crystal; functional; remark; E_TS − E_IS, with the adsorbed reactant as initial state [eV]
decomposition of adsorbed Mo(CH₂CHCH₂)₃(CH₂CHCH) to adsorbed Mo(CH₂CHCH₂)₃ and adsorbed CH₂CHCH on the Mo(110) surface; RPBE//rev-vdW-DF2; "the barrier may be far too high, as the path may not begin at the reactant's lowest pose; only an estimate, as no saddle converged"; 1.12